rock-salt dysprosium monobismuthide | r2SCAN | density: 9.87 g cm⁻³ | energy above the convex hull of competing phases: -284 meV atom⁻¹ | DOS at E<sub>F</sub>: 0.11 per eV per atom
AlS (aluminium monosulfide) (R-3m) | HSE06 | calculated minimum direct band gap: 3.27 eV
P<sub>3</sub>SV<sub>4</sub> (Pmm2) | r2SCAN | magnetic moment per atom: 0.00 μB/atom
LaBiTh2O4 (P4/nmm) | HSE06 | formation enthalpy: -3.27 eV atom⁻¹
Cl<sub>3</sub>Cu<sub>5</sub>S<sub>2</sub> (Cm) | r2SCAN | elastic shear modulus: 15 GPa | elastic modulus: 42 GPa
Co<sub>2</sub>Cr<sub>3</sub>NSi (Fd-3m) | PBEsol | density: 7.52 g cm⁻³ | energy above the convex hull of competing phases: -20 meV atom⁻¹ | DOS at E<sub>F</sub>: 1.09 per eV per atom
CSn<sub>2</sub>Ti<sub>6</sub> (P-3m1) | r2SCAN | formation enthalpy: -0.54 eV atom⁻¹
Cs3RbSiTe4 (P-43n), no spin | r2SCAN+rVV10 | mean atomic volume: 46.3 A^3/atom
HgPt<sub>3</sub>S<sub>4</sub> (P2<sub>1</sub>/c) | r2SCAN+rVV10 | magnetic moment per atom: 0.00 μB/atom
InMoN<sub>2</sub> (P3m1) | PBEsol | formation enthalpy: -0.33 eV atom⁻¹
CuGaTeSe (Cc) | r2SCAN+rVV10 | mean atomic volume: 24.1 A^3/atom
willemite-II Si3N4 (I-43d) | HSE06 with spin-orbit coupling where it matters, over all directions | conduction-band effective mass: 0.67 mₑ; vs experiment: Si3N4 (amorphous): electron mass = 0.5 m_e (film, approximate value)
AlSc<sub>2</sub>Tc (Fm-3m) | r2SCAN+rVV10 | compression modulus: 117 GPa
AuBiO<sub>2</sub> (P2<sub>1</sub>/m), gap: G0W0, wavelength: 248, period: 100, width: 30, height: 150 | r2SCAN with the gap of G₀W₀@r2SCAN, with independent particles | refractive index n of the film at 248 nm: 2.93 | k (film, λ = 248 nm): 1.42
Ge<sub>5</sub>S<sub>6</sub> (F-43m) | r2SCAN | density: 3.09 g cm⁻³ | energy above the convex hull of competing phases: 24 meV atom⁻¹ | cohesive energy E<sub>c</sub>: 3.68 eV atom⁻¹
BrF<sub>5</sub>Sr (P2<sub>1</sub>/m), (10-1) surface | r2SCAN | ionisation energy: 8.38 eV
RuGe (Pm-3m) | r2SCAN | magnetic moment per atom: 0.00 μB/atom
LaTaO4 (P2/c) | HSE06 | calculated E<sub>gap</sub>: 5.69 eV
MgCoB4 (Pbam) | PBEsol | ρ(300 K) for 8 nm × 8 nm wire: 49.0 μΩ·cm
TeSeO4 (P42/m) | r2SCAN+D4 | formation enthalpy: -0.93 eV atom⁻¹
Ti2Nb7O9 (P4/mmm) | Meep, on r2SCAN+U | wire grid polariser extinction ratio (ER) at 365 nm: 21.5 dB | TM transmittance of the wire grid at 365 nm: 64 %
Hf<sub>4</sub>S<sub>2</sub>Se<sub>3</sub>Te<sub>3</sub> (P3m1), temperature: 300, bands: hse06, doping: 20 | Boltzmann transport at a constant relaxation time (r2SCAN's bands fitted to HSE06's, with spin-orbit coupling) | Seebeck coefficient at 300 K and an electron concentration of 10²⁰ cm⁻³ in the constant relaxation time approximation: -141 μV K⁻¹ | electron conductivity effective mass m*<sub>c</sub> (n = 10²⁰ cm⁻³, T = 300 K): 0.65 mₑ | complexity factor N<sub>v</sub>*K* at an electron doping level of 10²⁰ cm⁻³ and T = 300 K: 2.5 | peak thermoelectric power factor (PF) for electrons at 300 K with a constant relaxation time of 10 fs: 9.5 μW/(cm K²) | (S²σ)_max for electron doping along the highest-PF axis (CRTA, τ = 10 fs, T = 300 K): 13.8 μW/(cm K²) | best-to-worst-axis S²σ ratio at 300 K, at the electron concentration that maximises the best-axis S²σ: 9.4
Hf<sub>4</sub>NbTe<sub>4</sub> (I4/m) | r2SCAN+rVV10 | density: 10.32 g cm⁻³ | cohesive energy E<sub>c</sub>: 5.60 eV atom⁻¹ | DOS at E<sub>F</sub>: 0.408 per eV per atom
BaPb<sub>2</sub>S<sub>6</sub>Sc<sub>2</sub> (C2/c), temperature: 300 | Boltzmann equation in PET-MAD, on a structure that the potential relaxed and DFT didn't | mean phonon thermal conductivity κ<sub>ph</sub> at 300 K from the Peierls-Boltzmann equation with a learned interatomic potential: 0.61 W/mK | largest eigenvalue of the κ<sub>l</sub> tensor at 300 K (MLIP + BTE): 0.99 W/mK | min. principal κ<sub>L</sub> (300 K, BTE, MLIP): 0.41 W/mK | ratio of largest to smallest principal lattice thermal conductivity at 300 K from the phonon Boltzmann equation with a machine-learnt potential: 2.46 | mean lattice contribution to the thermal conductivity at 300 K with all elements monoisotopic (Boltzmann equation, machine-learnt potential): 0.61 W/mK | mean relative phonon linewidth at 300 K (BTE, machine-learning potential): 7.66 %
Cs<sub>2</sub>CuSTe<sub>3</sub>V (P-1) | r2SCAN | energy above the convex hull of competing phases: 12 meV atom⁻¹
AlCoFe<sub>14</sub> (Cmmm), (111) surface | r2SCAN | surface formation energy: 2.48 J m-2
LiSbO2 (P21/c) | r2SCAN+rVV10 | formation enthalpy: -1.77 eV atom⁻¹
VO<sub>2</sub>F (vanadium dioxide fluoride) (Cmc2<sub>1</sub>) | r2SCAN+U+rVV10, harmonic (remark: relaxed again to a c axis 8% shorter than its try's) | lowest q = 0 optical phonon wavenumber at the r2SCAN+U level (negative for an unstable mode): -40 1/cm | highest zone-centre mode frequency from r²SCAN+U, neglecting LO–TO splitting: 1091 1/cm | lowest phonon frequency at cell-doubling wave vectors (r2SCAN+U, negative if imaginary): -50 1/cm | largest imaginary phonon frequency (r2SCAN+U, reported as negative, 0 if none): -50 1/cm | phonon ω<sub>max</sub> (r2SCAN+U): 1092 1/cm
MgO (magnesium monoxide), temperature: 300 | Boltzmann equation in r2SCAN | isotropic average of the lattice thermal conductivity at 300 K at the r2SCAN level: 58.2 W/mK | lattice thermal conductivity along the least conductive direction at 300 K (BTE, r2SCAN): 58.16 W/mK | highest-to-lowest directional ratio of lattice thermal conductivity κ<sub>l</sub> at 300 K obtained by solving the BTE with r2SCAN force constants: 1.00 | average phonon broadening relative to mode frequency at 300 K from the BTE with the r2SCAN functional: 0.72 % | fraction of the phonon thermal conductivity carried by interband tunneling at 300 K (r2SCAN BTE): 0.40 %; vs experiment: thermal conductivity = 37.7 W/(m K) (298 K)
BiLu<sub>2</sub>Sc<sub>2</sub>SiTe<sub>2</sub> (C2/m), (31-1) surface | r2SCAN | work function: 3.66 eV
CsBaP (P63/mmc) | r2SCAN+rVV10 | magnetic moment per atom: 0.00 μB/atom
Sb<sub>6</sub>SeTe<sub>2</sub> (P-3m1), temperature: 300 | r2SCAN+rVV10 | 4-phonon to total scattering rate ratio for heat-carrying modes (phonon BTE, r2SCAN, 300 K): 21.7 % | phonon mean free path at 50% cumulative lattice thermal conductivity at 300 K (BTE, r2SCAN): 39.2 nm